[r2SCAN+rVV10] Re(0001) on La2SiO5(−101) (X1 oxyorthosilicate structure): interfacial distance = 1.72 Å
[r2SCAN+rVV10] Pt(111) on an AlF3(01−12) substrate (remark: this method failed a lab check: a work of adhesion's change between two substrates): interfacial work of separation = 0.35 J/m^2, work of adhesion (limited to the metal's work of cohesion) = 0.35 J/m^2, wetting angle = 147 °
[r2SCAN+rVV10] hexagonal YCu5(10-10) on cubic BaZrO3(100) (remark: this method failed a lab check: work of separation): interfacial work of separation = 1.69 J/m^2
[r2SCAN+rVV10] Cu(111) on a graphite-type C(0001) substrate (remark: this method failed its lab check): interfacial work of separation = 0.45 J/m^2, work of adhesion (limited to the metal's work of cohesion) = 0.45 J/m^2, wetting angle = 139 ° [lab value: Cu on C (diamond): work of adhesion 0.23 J/m² (liquid metal, contact angle)]
[r2SCAN+rVV10] P-62m Pd2Si(0001) on Pa-3 SrN2O6(111): shortest nearest-neighbor distance across the interface = 2.31 Å, dipole potential step across the interface = -0.12 eV
[r2SCAN+rVV10] cubic NbRh3(110) on orthorhombic ScAlN2(110) [wurtzite (10-10)] (remark: this method failed a lab check: work of separation): interfacial work of separation = 2.76 J/m^2
[r2SCAN+rVV10] Cmcm Ta3N5(001) on Pnma MoO3(100): interfacial work of separation = 0.96 J/m^2, shortest nearest-neighbor distance across the interface = 2.07 Å, dipole potential step across the interface = -1.76 eV
[r2SCAN+rVV10] hexagonal ScTe(10-10) on cubic Fe(111): interfacial work of separation = 1.59 J/m^2, shortest nearest-neighbor distance across the interface = 2.56 Å, contact potential difference V_CPD = -0.25 eV
[r2SCAN+rVV10 with HSE06 band edges] P-6m2 WC(11-20) on P4/mbm KAlF4(001) (remark: this method failed a lab check: a barrier's change between two metals on one substrate): n-type barrier height = 4.70 eV, p-type barrier height = 4.99 eV
[r2SCAN+rVV10 with HSE06 band edges] tetragonal ZrO2(100) deposited on tetragonal HfSiO4(101): E_v(film) - E_v(substrate) = 0.01 eV, E_c(film) - E_c(substrate) = -1.59 eV
[HSE06+SOC] InAs/In0.3125Al0.6875As0.375Sb0.625 interface on a (001) GaSb substrate: E_c(second layer) - E_c(first layer) = 1.176 eV, E_v(first layer) - E_v(second layer) = -0.146 eV, calculated band gap E_g of the first layer = 0.263 eV, calculated band gap E_g of the second layer = 1.292 eV
[DFT (r2SCAN)] largely disordered CaMo–a-HfSiO4 interface, with 7 O/nm² at the interface (remark: a learned potential made the glass; this method failed its lab check): EWF = 3.637 eV